First-principles data

Compound	Case	Functional	Remark	Transition level above valence band of bixbyite In2O3 (+2/0) [eV]
O vacancy with 2 added H atoms near the amorphous Al2O3/bixbyite In2O3(001) interface	0.0 Å into the bixbyite In2O3 from interface 1	TASK	one site in one model; the same calculation in HSE06 missed its lab check	2.41